Relaxed structures from a DFT study of HfCp(NMe2)3 adsorbed on Si0.5Ge0.5(100), with OH on each dimer's Si and H on its Ge, on alternate sides of the row

They can include metastable forms and reference structures, such as a clean host or a free molecule. Learned potentials proposed many of the starting structures, and made any amorphous part.

A slab (C11Ge28H47HfN3O4Si28), relaxed in r2SCAN+rVV10 with the first 32 atoms held:
122
Lattice="11.0667 0 0 0 11.0667 0 0 0 35" pbc="T T F"
H 3.598 0.842 5.015
H 9.121 0.841 5.006
H 4.704 1.916 5.021
H 10.257 1.954 5.036
H 0.807 3.582 5.037
H 6.372 3.599 5.017
H 1.93 4.685 5.029
H 7.483 4.721 5.046
H 9.133 6.326 5.044
H 3.584 6.371 5
H 4.724 7.489 5.036
H 10.237 7.505 5.044
H 0.831 9.102 5.049
H 6.342 9.119 5.042
H 1.928 10.234 5.017
H 7.467 10.225 5.018
Ge 2.767 0 5.959
Ge 8.3 0 5.959
Si 0 2.767 5.959
Ge 5.533 2.767 5.959
Ge 2.767 5.533 5.959
Si 8.3 5.533 5.959
Si 0 8.3 5.959
Si 5.533 8.3 5.959
Si 1.383 1.383 7.343
Ge 6.917 1.383 7.343
Si 4.15 4.15 7.343
Ge 9.683 4.15 7.343
Si 1.383 6.917 7.343
Si 6.917 6.917 7.343
Ge 4.15 9.683 7.343
Ge 9.683 9.683 7.343
Si 2.725 2.81 8.675
Si 0.054 5.517 8.699
Ge 5.531 5.531 8.723
Ge 2.752 8.274 8.741
Si 8.258 8.307 8.686
Si 5.545 11.056 8.714
Ge 0.003 0.038 8.766
Ge 8.329 2.739 8.785
Ge 4.121 1.398 9.994
Ge 9.674 6.909 9.98
Si 1.373 4.138 10.131
Si 6.927 4.155 10.062
Si 1.402 9.692 10.069
Si 9.714 1.398 10.221
Ge 4.151 6.911 10.222
Ge 6.901 9.673 10.159
Si 8.289 5.541 11.33
Ge 5.526 2.788 11.399
Ge 11.056 8.317 11.389
Si 2.781 11.056 11.36
Ge 8.33 0.001 11.624
Si 0.038 2.773 11.555
Ge 2.726 5.487 11.639
Si 5.531 8.305 11.617
Si 1.451 1.299 12.796
Ge 9.639 4.237 12.828
Si 6.984 6.836 12.789
Si 4.096 9.766 12.843
Ge 6.83 1.43 12.946
Si 9.757 9.623 12.909
Ge 4.232 4.103 13.008
Ge 1.274 6.962 12.977
Si 5.017 0.433 14.147
Ge 3.26 2.155 14.134
Ge 7.794 3.318 14.144
Si 6.113 5.112 14.146
Ge 8.748 7.807 14.091
Ge 2.239 8.906 14.096
Si 0.478 10.625 14.059
Si 10.447 6.065 14.154
H 8.316 8.169 15.519
O 0.042 0.012 15.599
H 2.791 2.44 15.583
H 8.24 2.97 15.576
O 5.862 5.77 15.611
H 2.62 8.622 15.562
O 5.477 0.061 15.691
O 10.593 5.683 15.764
H 0.64 0.629 16.03
H 0.165 5.001 15.992
H 5.144 10.328 16.116
H 3.571 5.908 16.165
H 4.904 7.974 16.178
H 2.3 4.706 16.31
H 1.889 6.442 16.348
H 5.883 5.325 16.539
C 2.624 5.697 16.676
H 5.907 2.974 16.916
C 5.041 8.218 17.222
H 4.283 3.482 17.411
H 7.174 7.676 17.529
H 7.857 4.326 17.609
C 5.326 3.438 17.727
C 6.246 8.032 17.949
H 3.027 8.918 17.873
N 5.825 4.776 18.04
N 2.785 5.688 18.118
C 4.057 8.701 18.118
C 7.232 4.703 18.431
H 1.162 4.403 18.522
H 0.757 6.126 18.524
H 5.396 2.761 18.591
H 7.612 5.686 18.712
C 1.54 5.403 18.793
Hf 4.585 6.321 18.784
H 7.372 4.03 19.288
C 6.004 8.393 19.291
C 4.648 8.795 19.398
H 1.674 5.429 19.875
H 3.973 4.036 20.093
H 6.72 8.355 20.098
H 4.148 9.119 20.298
N 4.491 5.973 20.776
C 4.184 4.57 21.026
H 5.018 4.054 21.522
H 3.297 4.465 21.666
H 5 7.707 21.84
C 4.728 6.668 22.018
H 5.541 6.198 22.59
H 3.835 6.655 22.66

A slab (C11Ge28H47HfN3O4Si28), relaxed in r2SCAN+rVV10 with the first 32 atoms held:
122
Lattice="11.0667 0 0 0 11.0667 0 0 0 35" pbc="T T F"
H 3.598 0.842 5.015
H 9.121 0.841 5.006
H 4.704 1.916 5.021
H 10.257 1.954 5.036
H 0.807 3.582 5.037
H 6.372 3.599 5.017
H 1.93 4.685 5.029
H 7.483 4.721 5.046
H 9.133 6.326 5.044
H 3.584 6.371 5
H 4.724 7.489 5.036
H 10.237 7.505 5.044
H 0.831 9.102 5.049
H 6.342 9.119 5.042
H 1.928 10.234 5.017
H 7.467 10.225 5.018
Ge 2.767 0 5.959
Ge 8.3 0 5.959
Si 0 2.767 5.959
Ge 5.533 2.767 5.959
Ge 2.767 5.533 5.959
Si 8.3 5.533 5.959
Si 0 8.3 5.959
Si 5.533 8.3 5.959
Si 1.383 1.383 7.343
Ge 6.917 1.383 7.343
Si 4.15 4.15 7.343
Ge 9.683 4.15 7.343
Si 1.383 6.917 7.343
Si 6.917 6.917 7.343
Ge 4.15 9.683 7.343
Ge 9.683 9.683 7.343
Si 2.724 2.812 8.67
Si 0.035 5.525 8.713
Ge 5.54 5.53 8.722
Ge 2.769 8.264 8.74
Si 8.252 8.304 8.691
Si 5.547 11.044 8.718
Ge 0.002 0.043 8.753
Ge 8.329 2.744 8.783
Ge 4.12 1.396 9.983
Ge 9.628 6.895 10.014
Si 1.405 9.692 10.035
Si 1.38 4.146 10.125
Si 6.942 4.168 10.069
Si 9.714 1.398 10.209
Ge 4.186 6.917 10.23
Ge 6.888 9.646 10.177
Ge 11.052 8.331 11.344
Si 2.776 11.048 11.334
Ge 5.538 2.788 11.37
Si 8.239 5.547 11.423
Si 0.042 2.776 11.534
Ge 2.759 5.491 11.623
Ge 8.328 11.059 11.601
Si 5.57 8.257 11.69
Si 1.431 1.285 12.758
Ge 9.678 4.24 12.834
Si 4.094 9.769 12.82
Ge 6.851 1.45 12.913
Ge 1.308 7.011 12.905
Si 9.754 9.613 12.873
Ge 4.252 4.072 12.98
Si 6.909 6.718 13.004
Si 0.442 10.641 14.029
Si 4.998 0.471 14.083
Ge 3.216 2.157 14.089
Ge 7.852 3.321 14.145
Si 10.568 6.048 14.118
Ge 8.813 7.771 14.073
Ge 2.216 8.957 14.085
Si 5.926 4.916 14.526
H 3.279 6.177 14.706
H 5.036 7.958 14.79
H 2.751 2.47 15.527
H 8.355 2.787 15.508
H 8.538 8.202 15.536
O 11.046 0.039 15.559
H 2.557 8.667 15.56
O 5.383 0.123 15.676
O 10.928 5.511 15.653
C 3.645 5.911 15.704
C 5.403 7.519 15.725
N 5.118 6.084 15.791
H 6.472 7.699 15.796
H 6.224 10.739 15.799
H 3.359 4.875 15.905
H 0.536 0.703 15.975
H 5.869 2.888 15.961
O 5.599 3.813 16.006
H 8.305 5.844 16.31
H 11.003 6.18 16.339
H 3.162 6.566 16.427
H 4.895 8.029 16.549
H 4.391 2.019 17.105
C 7.986 5.686 17.33
H 8.314 3.504 17.596
Hf 5.561 5.049 17.831
C 8.005 4.45 18.014
H 7.366 7.718 17.991
C 4.354 2.076 18.189
C 7.491 6.67 18.216
H 2.157 6.66 18.402
H 3.333 1.797 18.493
H 5.026 1.301 18.59
H 2.65 4.962 18.567
N 4.692 3.393 18.678
N 4.231 6.351 18.739
H 3.746 8.412 18.676
C 2.839 5.973 18.929
H 5.425 8.059 19.091
C 4.402 7.709 19.215
C 7.518 4.666 19.323
C 7.196 6.039 19.448
H 2.562 6.015 19.994
C 4.529 3.422 20.122
H 7.395 3.912 20.085
H 6.792 6.516 20.328
H 4.139 7.795 20.282
H 3.492 3.191 20.405
H 4.767 4.407 20.53
H 5.172 2.679 20.618

A slab (C11Ge28H47HfN3O4Si28), relaxed in r2SCAN+rVV10 with the first 32 atoms held:
122
Lattice="11.0667 0 0 0 11.0667 0 0 0 35" pbc="T T F"
H 3.598 0.842 5.015
H 9.121 0.841 5.006
H 4.704 1.916 5.021
H 10.257 1.954 5.036
H 0.807 3.582 5.037
H 6.372 3.599 5.017
H 1.93 4.685 5.029
H 7.483 4.721 5.046
H 9.133 6.326 5.044
H 3.584 6.371 5
H 4.724 7.489 5.036
H 10.237 7.505 5.044
H 0.831 9.102 5.049
H 6.342 9.119 5.042
H 1.928 10.234 5.017
H 7.467 10.225 5.018
Ge 2.767 0 5.959
Ge 8.3 0 5.959
Si 0 2.767 5.959
Ge 5.533 2.767 5.959
Ge 2.767 5.533 5.959
Si 8.3 5.533 5.959
Si 0 8.3 5.959
Si 5.533 8.3 5.959
Si 1.383 1.383 7.343
Ge 6.917 1.383 7.343
Si 4.15 4.15 7.343
Ge 9.683 4.15 7.343
Si 1.383 6.917 7.343
Si 6.917 6.917 7.343
Ge 4.15 9.683 7.343
Ge 9.683 9.683 7.343
Si 2.724 2.809 8.672
Si 0.043 5.521 8.706
Ge 5.541 5.524 8.722
Ge 2.756 8.273 8.74
Si 8.257 8.306 8.69
Si 5.552 11.049 8.714
Ge 11.059 0.045 8.757
Ge 8.331 2.739 8.789
Ge 4.126 1.394 9.981
Ge 9.653 6.906 10.001
Si 1.389 9.696 10.045
Si 1.363 4.132 10.125
Si 6.935 4.154 10.075
Si 9.708 1.392 10.229
Ge 4.172 6.913 10.212
Ge 6.912 9.673 10.171
Si 2.771 11.053 11.324
Ge 5.541 2.763 11.392
Si 8.275 5.539 11.38
Ge 11.044 8.338 11.377
Si 0.027 2.768 11.561
Ge 2.736 5.486 11.598
Si 5.545 8.303 11.627
Ge 8.332 0.002 11.656
Si 1.458 1.292 12.773
Si 4.087 9.773 12.793
Ge 9.632 4.221 12.865
Si 6.977 6.843 12.864
Ge 1.298 6.977 12.904
Si 9.773 9.625 12.944
Ge 6.816 1.421 12.985
Ge 4.219 4.084 12.955
Si 4.968 0.411 14.148
Ge 3.246 2.169 14.12
Si 10.557 6.023 14.129
Ge 8.82 7.761 14.117
Ge 2.274 8.878 14.076
Si 0.533 10.614 14.062
Ge 7.763 3.333 14.178
Si 6.033 5.092 14.158
H 2.756 2.518 15.544
H 2.663 8.532 15.527
O 0.196 0.04 15.617
H 8.191 3.009 15.622
H 8.423 8.1 15.565
O 5.277 10.842 15.61
O 5.527 5.485 15.683
O 10.938 5.529 15.669
H 0.689 0.813 15.91
H 0.611 5.983 16.082
H 5.935 6.223 16.15
H 6.146 8.64 16.245
H 7.589 10.663 16.489
H 5.17 0.184 16.551
H 8.844 0.791 16.814
H 9.244 10.139 16.874
H 5.129 2.524 16.964
C 8.465 10.872 17.117
C 5.938 8.36 17.268
H 3.78 8.859 17.433
H 3.119 1.208 17.497
H 6.703 1.99 17.58
C 5.638 2.039 17.811
C 4.68 8.501 17.909
H 7.909 7.666 18.042
N 5.103 0.699 18.052
C 6.862 7.862 18.219
C 3.675 0.779 18.344
N 8.119 10.853 18.53
H 3.259 10.858 18.551
H 5.503 2.697 18.68
Hf 6.253 10.208 18.922
H 9.663 1.074 19.16
H 3.478 1.416 19.218
H 10.076 10.422 19.192
C 4.827 8.099 19.252
C 9.26 0.072 19.367
C 6.178 7.715 19.448
H 4.053 8.102 20.005
H 6.634 1.409 20.332
H 8.985 0.023 20.422
H 6.615 7.369 20.373
N 6.08 10.518 20.915
C 6.323 0.854 21.224
H 5.425 1.344 21.625
H 5.516 8.746 21.883
H 7.125 0.965 21.968
C 5.717 9.792 22.107
H 4.819 10.217 22.579
H 6.521 9.83 22.857

A slab (C11Ge28H47HfN3O4Si28), relaxed in r2SCAN+rVV10 with the first 32 atoms held:
122
Lattice="11.0667 0 0 0 11.0667 0 0 0 35" pbc="T T F"
H 3.598 0.842 5.015
H 9.121 0.841 5.006
H 4.704 1.916 5.021
H 10.257 1.954 5.036
H 0.807 3.582 5.037
H 6.372 3.599 5.017
H 1.93 4.685 5.029
H 7.483 4.721 5.046
H 9.133 6.326 5.044
H 3.584 6.371 5
H 4.724 7.489 5.036
H 10.237 7.505 5.044
H 0.831 9.102 5.049
H 6.342 9.119 5.042
H 1.928 10.234 5.017
H 7.467 10.225 5.018
Ge 2.767 0 5.959
Ge 8.3 0 5.959
Si 0 2.767 5.959
Ge 5.533 2.767 5.959
Ge 2.767 5.533 5.959
Si 8.3 5.533 5.959
Si 0 8.3 5.959
Si 5.533 8.3 5.959
Si 1.383 1.383 7.343
Ge 6.917 1.383 7.343
Si 4.15 4.15 7.343
Ge 9.683 4.15 7.343
Si 1.383 6.917 7.343
Si 6.917 6.917 7.343
Ge 4.15 9.683 7.343
Ge 9.683 9.683 7.343
Si 2.725 2.811 8.675
Si 0.053 5.516 8.704
Ge 5.528 5.532 8.717
Ge 2.753 8.275 8.743
Si 8.26 8.305 8.687
Si 5.545 11.054 8.718
Ge 0.005 0.035 8.761
Ge 8.332 2.737 8.784
Ge 4.113 1.395 9.997
Ge 9.672 6.91 9.988
Si 1.378 4.138 10.136
Si 6.924 4.158 10.051
Si 1.397 9.688 10.069
Si 9.723 1.394 10.216
Ge 4.153 6.909 10.221
Ge 6.904 9.667 10.161
Si 8.274 5.542 11.329
Ge 5.526 2.793 11.387
Ge 11.063 8.311 11.399
Si 2.765 11.055 11.363
Si 0.044 2.766 11.555
Ge 2.727 5.497 11.646
Si 5.531 8.3 11.621
Ge 8.348 11.056 11.617
Si 1.448 1.295 12.821
Ge 9.645 4.243 12.797
Si 6.986 6.842 12.814
Si 4.082 9.758 12.829
Ge 6.841 1.425 12.914
Si 9.77 9.617 12.917
Ge 4.235 4.104 13.004
Ge 1.277 6.966 12.996
Si 5.024 0.419 14.1
Ge 3.281 2.149 14.128
Ge 7.823 3.3 14.121
Si 6.142 5.069 14.135
Ge 8.777 7.791 14.102
Ge 2.254 8.906 14.129
Si 0.476 10.622 14.098
Si 10.471 6.016 14.17
H 8.31 8.166 15.52
H 2.856 2.429 15.584
H 8.232 2.96 15.567
O 10.685 5.378 15.646
H 2.693 8.615 15.578
O 5.409 10.951 15.627
O 11.043 11.044 15.623
O 5.994 5.471 15.742
H 5.461 6.245 15.948
H 6.11 0.365 16.074
H 0.48 0.641 16.106
H 1.93 5.116 16.126
H 3.168 6.361 16.122
H 0.537 3.143 16.315
H 3.634 4.656 16.329
C 2.878 5.406 16.592
H 10.679 5.86 16.563
H 10.655 8.222 16.794
H 1.224 7.735 17.277
C 0.435 2.985 17.379
H 8.72 6.922 17.622
C 0.189 7.801 17.614
H 9.389 3.582 17.712
H 2.46 2.307 18.014
N 2.74 5.556 18.03
N 10.761 6.482 18.01
C 10.325 3.24 18.128
C 1.442 2.556 18.275
H 4.316 6.936 18.273
H 4.791 5.237 18.423
C 9.369 6.585 18.442
H 0.14 8.523 18.442
C 3.987 5.952 18.645
Hf 0.963 4.98 18.8
H 8.993 5.62 18.787
H 9.26 7.302 19.267
C 10.605 2.971 19.485
C 0.891 2.561 19.578
H 3.879 6.021 19.728
H 1.626 7.342 19.931
H 9.917 3.082 20.311
H 1.418 2.295 20.482
N 1.107 5.463 20.76
C 1.426 6.878 20.903
H 0.604 7.434 21.373
H 2.325 7.022 21.52
H 0.604 3.813 21.952
C 0.884 4.86 22.052
H 0.079 5.374 22.599
H 1.784 4.913 22.68

A slab (C11Ge28H47HfN3O4Si28), relaxed in r2SCAN+rVV10 with the first 32 atoms held:
122
Lattice="11.0667 0 0 0 11.0667 0 0 0 35" pbc="T T F"
H 3.598 0.842 5.015
H 9.121 0.841 5.006
H 4.704 1.916 5.021
H 10.257 1.954 5.036
H 0.807 3.582 5.037
H 6.372 3.599 5.017
H 1.93 4.685 5.029
H 7.483 4.721 5.046
H 9.133 6.326 5.044
H 3.584 6.371 5
H 4.724 7.489 5.036
H 10.237 7.505 5.044
H 0.831 9.102 5.049
H 6.342 9.119 5.042
H 1.928 10.234 5.017
H 7.467 10.225 5.018
Ge 2.767 0 5.959
Ge 8.3 0 5.959
Si 0 2.767 5.959
Ge 5.533 2.767 5.959
Ge 2.767 5.533 5.959
Si 8.3 5.533 5.959
Si 0 8.3 5.959
Si 5.533 8.3 5.959
Si 1.383 1.383 7.343
Ge 6.917 1.383 7.343
Si 4.15 4.15 7.343
Ge 9.683 4.15 7.343
Si 1.383 6.917 7.343
Si 6.917 6.917 7.343
Ge 4.15 9.683 7.343
Ge 9.683 9.683 7.343
Si 2.721 2.811 8.673
Si 0.04 5.521 8.704
Ge 5.539 5.528 8.724
Ge 2.76 8.272 8.739
Si 8.258 8.304 8.693
Si 5.549 11.044 8.71
Ge 0.002 0.04 8.763
Ge 8.332 2.742 8.786
Ge 4.117 1.382 9.973
Ge 9.655 6.901 10.006
Si 1.36 4.139 10.127
Si 6.939 4.162 10.071
Si 1.4 9.687 10.056
Si 9.714 1.398 10.222
Ge 4.17 6.917 10.22
Ge 6.903 9.668 10.169
Si 2.775 11.05 11.343
Ge 5.538 2.759 11.36
Si 8.269 5.546 11.392
Ge 11.061 8.317 11.382
Si 0.025 2.779 11.562
Ge 2.727 5.497 11.606
Si 5.545 8.299 11.645
Ge 8.338 11.063 11.629
Si 1.445 1.294 12.774
Si 4.089 9.768 12.829
Ge 6.839 1.436 12.943
Ge 4.225 4.079 12.917
Ge 9.641 4.239 12.871
Si 6.976 6.846 12.891
Si 9.768 9.613 12.907
Ge 1.303 6.979 12.957
Si 5.001 0.44 14.109
Ge 3.256 2.163 14.085
Ge 8.82 7.784 14.127
Ge 2.249 8.922 14.107
Si 0.479 10.631 14.055
Ge 7.771 3.337 14.17
Si 6.018 5.072 14.151
Si 10.545 6.032 14.178
H 2.787 2.44 15.53
O 0.027 0.032 15.584
H 8.184 2.973 15.61
O 5.387 5.378 15.625
H 8.436 8.196 15.556
H 2.642 8.651 15.57
O 5.339 10.976 15.648
O 10.848 5.525 15.72
H 0.562 0.725 15.982
H 3.101 6.485 16.127
H 5.803 0.533 16.215
H 0.6 5.793 16.159
H 6.221 8.263 16.3
H 5.71 5.946 16.379
H 4.681 3.167 16.851
H 2.619 3.964 16.855
H 4.601 8.348 16.992
C 2.739 6.17 17.094
H 7.846 6.585 17.202
C 5.648 8.173 17.233
H 6.253 2.497 17.272
C 2.51 4.831 17.487
C 5.264 2.771 17.681
N 5.838 6.87 17.857
H 5.987 8.986 17.891
H 4.782 1.846 18.039
C 7.258 6.634 18.128
C 2.49 7.002 18.214
H 2.584 8.078 18.24
N 5.412 3.747 18.742
H 7.401 5.691 18.661
H 7.684 7.441 18.74
C 2.12 4.834 18.848
Hf 4.526 5.595 18.831
H 7.305 3.018 19.335
C 2.104 6.177 19.295
H 1.872 3.963 19.436
C 6.313 3.234 19.759
H 5.939 2.294 20.193
H 1.854 6.513 20.29
H 5.976 7.886 20.443
H 6.44 3.956 20.566
N 4.917 6.107 20.754
C 5.535 7.312 21.259
H 3.828 4.431 21.414
C 4.3 5.335 21.812
H 4.808 7.958 21.776
H 6.331 7.081 21.983
H 3.528 5.91 22.348
H 5.042 5.01 22.556

A slab (C11Ge28H47HfN3O4Si28), relaxed in r2SCAN+rVV10 with the first 32 atoms held:
122
Lattice="11.0667 0 0 0 11.0667 0 0 0 35" pbc="T T F"
H 3.598 0.842 5.015
H 9.121 0.841 5.006
H 4.704 1.916 5.021
H 10.257 1.954 5.036
H 0.807 3.582 5.037
H 6.372 3.599 5.017
H 1.93 4.685 5.029
H 7.483 4.721 5.046
H 9.133 6.326 5.044
H 3.584 6.371 5
H 4.724 7.489 5.036
H 10.237 7.505 5.044
H 0.831 9.102 5.049
H 6.342 9.119 5.042
H 1.928 10.234 5.017
H 7.467 10.225 5.018
Ge 2.767 0 5.959
Ge 8.3 0 5.959
Si 0 2.767 5.959
Ge 5.533 2.767 5.959
Ge 2.767 5.533 5.959
Si 8.3 5.533 5.959
Si 0 8.3 5.959
Si 5.533 8.3 5.959
Si 1.383 1.383 7.343
Ge 6.917 1.383 7.343
Si 4.15 4.15 7.343
Ge 9.683 4.15 7.343
Si 1.383 6.917 7.343
Si 6.917 6.917 7.343
Ge 4.15 9.683 7.343
Ge 9.683 9.683 7.343
Si 2.725 2.808 8.672
Si 0.044 5.522 8.706
Ge 5.541 5.526 8.721
Ge 2.753 8.275 8.74
Si 8.258 8.307 8.69
Si 5.553 11.05 8.716
Ge 11.06 0.043 8.759
Ge 8.331 2.736 8.786
Ge 4.125 1.393 9.984
Ge 9.66 6.911 10.002
Si 1.363 4.129 10.125
Si 6.936 4.152 10.068
Si 1.389 9.696 10.051
Si 9.703 1.387 10.229
Ge 4.173 6.921 10.209
Ge 6.919 9.679 10.173
Si 2.769 11.054 11.331
Ge 5.543 2.767 11.391
Si 8.279 5.536 11.366
Ge 11.042 8.345 11.392
Si 0.025 2.759 11.556
Ge 2.737 5.492 11.588
Si 5.55 8.311 11.623
Ge 8.338 11.064 11.674
Si 1.446 1.287 12.778
Si 6.984 6.844 12.842
Si 4.095 9.779 12.802
Ge 4.217 4.095 12.944
Ge 9.632 4.215 12.851
Ge 1.304 6.972 12.905
Ge 6.812 1.425 12.991
Si 9.785 9.629 12.982
Si 4.934 0.453 14.144
Ge 3.218 2.201 14.104
Si 6.03 5.108 14.137
Si 10.562 6.005 14.12
Ge 8.825 7.737 14.113
Ge 2.306 8.852 14.089
Si 0.586 10.588 14.098
Ge 7.755 3.349 14.169
H 2.74 2.556 15.523
H 2.703 8.512 15.538
H 8.674 0.594 15.635
H 8.178 3.037 15.619
H 8.409 8.004 15.571
O 5.183 10.93 15.649
O 5.529 5.537 15.659
O 10.928 5.489 15.656
O 0.474 11.002 15.705
H 10.925 0.638 15.933
H 7.552 10.339 15.911
H 0.554 5.974 16.112
H 6.034 6.2 16.141
C 8.409 10.855 16.342
H 6.253 8.622 16.444
H 9.256 10.158 16.382
H 5.065 0.397 16.491
H 4.8 2.812 16.81
H 9.393 1.983 17.407
H 2.945 1.29 17.477
H 6.425 2.512 17.452
C 6.081 8.623 17.509
N 8.094 0.338 17.645
H 3.937 9.177 17.611
C 5.361 2.468 17.69
N 4.976 1.108 18.075
C 9.186 1.168 18.119
C 4.851 8.937 18.132
H 10.117 0.59 18.236
C 3.549 1.053 18.364
H 8.082 8.149 18.365
H 5.156 3.186 18.496
C 7.042 8.395 18.523
H 3.257 0.062 18.712
Hf 6.452 10.859 18.721
H 8.942 1.623 19.078
H 3.277 1.779 19.144
C 5.045 8.897 19.53
C 6.4 8.566 19.775
H 4.3 9.1 20.286
N 6.898 0.628 20.513
H 5.305 1.981 20.654
H 6.861 8.463 20.746
H 8.595 10.463 20.707
C 6.145 1.62 21.248
C 8.014 0.122 21.285
H 6.773 2.485 21.508
H 8.702 0.931 21.568
H 5.747 1.214 22.191
H 7.687 10.695 22.214
